Calculated properties

the reaction Al(N(CH3)2)(iPr-amd)* → Al(N(CH3)2)* + iPr-amd* on Al-terminated Ni2Al3(10-11) (iPr-amd: N,N'-diisopropylacetamidinate) was studied in rev-vdW-DF2 (remark: this method missed its lab check; a much lower path may exist; DFT didn't follow the whole path), where its activation barrier from the adsorbed reactant equals 1.40 eV.

Within optB88-vdW//rev-vdW-DF2, CFO* dissociation to CF* + O* at the (111) surface of platinum (remark: the same calculation in rev-vdW-DF2 missed its lab check) is found to have an activation barrier from the adsorbed reactant of 2.37 eV.

CH3CH(CH3)OH* → CH3C(CH3)OH* + H* on Rh(111) precovered with 3.0 PF3/nm² (simulation cell of 1.01 nm² in the surface plane) was studied in r2SCAN+rVV10//rev-vdW-DF2 (remark: the same calculation in rev-vdW-DF2 missed its lab check on clean surfaces' barriers; the slab's lower magnetic state isn't used), where its activation barrier from the adsorbed reactant equals 0.76 eV and its energy of the transition state less that on the clean surface, both relative to the gas equals -0.16 eV.

the reaction Ni(iPr-amd)2* → Ni(CH3CH(CH2)NC(CH3)NCH(CH3)CH3)(iPr-amd)* + H* on Al/Ni-terminated NiAl(110) precovered with 12.2 Al per nm² (1.64 nm² cell, iPr-amd: N,N'-diisopropylacetamidinate) was studied in RPBE//rev-vdW-DF2 (remark: the surface itself rearranges), where its activation barrier from the adsorbed reactant equals 1.40 eV.

Within r2SCAN+rVV10//rev-vdW-DF2, the reaction Ni(CO)4* → Ni(CO)3* + CO* on Ni/Si-terminated NiSi(111) precovered with 4.3 I per nm² (simulation cell of 1.16 nm² in the surface plane) (remark: the same calculation in rev-vdW-DF2 missed its lab check on clean surfaces' barriers) is found to have an activation barrier from the adsorbed reactant of 0.36 eV and an energy of the transition state relative to the gas-phase reactant of -0.08 eV.

Within rev-vdW-DF2, Co(CH2CHCH2)(CO)3* → Co(CH2CHCH2)(CO)2* + CO* on Si/CoSi2(111) (Si-terminated substrate, 16.1 added Si/nm²) (simulation cell of 1.49 nm² in the surface plane) (remark: this method missed its lab check on clean surfaces' barriers; the barrier may be too high, as the path starts above the reactants' lowest state; only an estimate, as no saddle converged) is found to have an activation barrier from the adsorbed reactant of 0.90 eV and an energy of the transition state relative to the gas-phase reactant of -0.06 eV.

the reaction SiH2Cl2* → SiH2Cl* + Cl* on Si-terminated MnP-type RhSi(011) (axes b < a < c) precovered with 4.4 PF3 per nm² (simulation cell of 1.58 nm² in the surface plane) was studied in r2SCAN+rVV10//rev-vdW-DF2 (remark: the same calculation in rev-vdW-DF2 missed its lab check on clean surfaces' barriers), where its activation barrier from the adsorbed reactant equals 1.37 eV, its reverse activation barrier from the separately adsorbed products equals 2.05 eV and its energy of the transition state relative to the gas-phase reactant equals 1.02 eV.

the reaction Ni(tmeda)* → Ni* + tmeda* on Si-terminated NiSi2(111) precovered with 5.2 Cl per nm² (1.15 nm² cell, tmeda: tetramethylethylenediamine) was studied in r2SCAN+rVV10//rev-vdW-DF2 (remark: the same calculation in rev-vdW-DF2 missed its lab check on clean surfaces' barriers), where its activation barrier from the adsorbed reactant equals 0.90 eV, its reverse activation barrier from the separately adsorbed products equals 0.86 eV and its energy of the transition state less that on the clean surface, both relative to the gas equals 0.33 eV.

Within RPBE//rev-vdW-DF2, the reaction Mo(PhEt)2* → Mo(PhEt)* + PhEt* on Mo(321) precovered with 9.0 NH per nm² (1.67 nm² cell, PhEt: ethylbenzene) (remark: the saddle has no imaginary mode on a rigid slab; the layer rearranges into a higher form than its reference, and a lower one may exist; the search may have missed a lower arrangement of the layer; getting through the layer probably has a higher barrier; the reactant is unbound in this method, so this means little) is found to have an activation barrier from the adsorbed reactant of 2.41 eV.

SiH2Cl2* scission to SiH2Cl* + Cl* over Ni-terminated δ-phase Ni2Si (100) (lattice axes b < a < c) carrying 2.9 preadsorbed PF3 per nm² (simulation cell of 1.05 nm² in the surface plane) was studied in optB88-vdW//rev-vdW-DF2 (remark: the same calculation in rev-vdW-DF2 missed its lab check on clean surfaces' barriers; the layer rearranges into a higher form than its reference, and a lower one may exist; it may split as it lands; the barrier may be too low, as DFT didn't follow the whole path), where its activation barrier from the adsorbed reactant equals 0.59 eV.

Within optB88-vdW//rev-vdW-DF2, the reaction AlH2(iPr-amd)* → AlH2* + iPr-amd* on Co(0001) (iPr-amd: N,N'-diisopropylacetamidinate) (remark: the same calculation in rev-vdW-DF2 missed its lab check; only an estimate, as no saddle converged; a reactant or product has no intact minimum; further bonds break past the saddle) is found to have an activation barrier from the adsorbed reactant of 1.51 eV and an energy of the transition state relative to the gas-phase reactant of -0.64 eV.

the reaction vtms* → Si(CH3)3* + CH2CH* on Al/Cu-terminated θ-CuAl2(101) (vtms: vinyltrimethylsilane, SiC5H12) was studied in r2SCAN+rVV10//rev-vdW-DF2 (remark: the same calculation in rev-vdW-DF2 missed its lab check; the surface itself rearranges), where its activation barrier from the adsorbed reactant equals 1.13 eV and its energy of the transition state relative to the gas-phase reactant equals 0.11 eV.

Zr(CH3C(CH2)CH3)F3_ads → ZrF3_ads + CH3C(CH2)CH3_ads on Al-terminated D023-ZrAl3(110) was studied in rev-vdW-DF2 (remark: this method missed its lab check), where its activation barrier from the adsorbed reactant equals 1.29 eV.

the reaction AlH(CH3)2* → AlH(CH3)* + CH3* on Al-terminated γ-TiAl(110) precovered with 4.4 N(CH3)2 per nm² (simulation cell of 1.37 nm² in the surface plane) was studied in r2SCAN+rVV10//rev-vdW-DF2 (remark: the same calculation in rev-vdW-DF2 missed its lab check on clean surfaces' barriers; the layer rearranges into a higher form than its reference, and a lower one may exist; an adsorbed state may be short-lived; only an estimate, as no saddle converged; the slab's lower magnetic state isn't used; further bonds break past the saddle), where its activation barrier from the adsorbed reactant equals 0.65 eV.

the step CH2N(CH2)CH2* → CH2NCH2* + CH2* on the (001) surface of η2-CuAl (b < c < a) with Al/Cu termination was studied in r2SCAN+rVV10//rev-vdW-DF2 (remark: the same calculation in rev-vdW-DF2 missed its lab check; a much lower path may exist), where its activation barrier from the adsorbed reactant equals 1.77 eV.

H2* → 2 H* on silicon-terminated tetragonal WSi2(112) precovered with 9.6 chlorine atoms per square nanometre (simulation cell of 1.24 nm² in the surface plane) was studied in RPBE//rev-vdW-DF2 (remark: a stray imaginary mode, so a lower structure may lie near; the surface itself rearranges; the layer rearranges into a lower form than its reference; the barrier may be far too high, as the path may not begin at the reactant's lowest pose; the saddle has no imaginary mode on a rigid slab; counts from the reactant's rearranged layer; the search may have missed a lower arrangement of the layer; may include a further rebuilding of the surface; DFT didn't follow the whole path), where its activation barrier from the adsorbed reactant equals 0.95 eV.

Co(CO)3(NO)* → Co(CO)3* + NO* on Co/Si-terminated CoSi(100) with 13.7 Si/nm² preadsorbed (simulation cell of 1.17 nm² in the surface plane) was studied in rev-vdW-DF2 (remark: this method missed its lab check on clean surfaces' barriers; an adsorbed state may be short-lived; the surface itself rearranges), where its activation barrier from the adsorbed reactant equals 0.38 eV.

the decomposition of adsorbed BH2N(C(CH3)(NCH3))(CH3) to adsorbed N,N'-dimethylacetamidinate and adsorbed BH2 over Ru(10-15) (Me-amd: N,N'-dimethylacetamidinate) was studied in RPBE//rev-vdW-DF2 (remark: a lower, chelated state may have been missed), where its activation barrier from the adsorbed reactant equals 0.41 eV.

the surface reaction Hf(NH2)Br4(ads) → Hf(HBr)(NH)Br3(ads) on HfN(100) with Hf/N termination was studied in rev-vdW-DF2 (remark: this method missed its lab check), where its activation barrier from the adsorbed reactant equals 1.75 eV.

the reaction Sc(N(CH3)2)3* → Sc(N(CH3)2)2* + N(CH3)2* on Al/Sc-terminated Al3Sc(111) precovered with 5.4 C2H5 per nm² (simulation cell of 2.03 nm² in the surface plane) was studied in RPBE//rev-vdW-DF2 (remark: the layer rearranges into a higher form than its reference, and a lower one may exist; the reactant is unbound in this method, so this means little), where its activation barrier from the adsorbed reactant equals 2.82 eV.

cleavage of chlorine from surface-bound MoOCl3, with MoOCl2 and Cl both staying adsorbed, on Mo5Si3(110) terminated by silicon was studied in optB88-vdW//rev-vdW-DF2 (remark: the same calculation in rev-vdW-DF2 missed its lab check; a bond is so stretched that an adsorbate may be little more than its pieces; the barrier may be too low, as DFT didn't follow the whole path), where its activation barrier from the adsorbed reactant equals 0.17 eV.

Within optB88-vdW//rev-vdW-DF2, the reaction SiCl* → Cl* + Si* on Si-terminated TaSi2(10-12) precovered with 11.8 Si per nm² (simulation cell of 1.53 nm² in the surface plane) (remark: the same calculation in rev-vdW-DF2 missed its lab check on clean surfaces' barriers; the surface itself rearranges; the layer rearranges into a higher form than its reference, and a lower one may exist) is found to have an activation barrier from the adsorbed reactant of 0.83 eV, a reverse activation barrier from the separately adsorbed products of 1.10 eV and an energy of the transition state less that on the clean surface, both relative to the gas of 0.22 eV.

decomposition of adsorbed SiI3CH3 to adsorbed CH3 and adsorbed SiI3 on Si/Ti-terminated Ti5Si3(0001) was studied in optB88-vdW//rev-vdW-DF2 (remark: the same calculation in rev-vdW-DF2 missed its lab check; the program warned about an electronic state; it probably has a faster way to split; only an estimate, as no saddle converged; further bonds break past the saddle), where its activation barrier from the adsorbed reactant equals 0.48 eV and its energy of the transition state relative to the gas-phase reactant equals -1.36 eV.

Within r2SCAN+rVV10//rev-vdW-DF2, the reaction CH2CHCO* → CHCHCO* + H* on Ni(111) (remark: the same calculation in rev-vdW-DF2 missed its lab check) is found to have an activation barrier from the adsorbed reactant of 0.43 eV.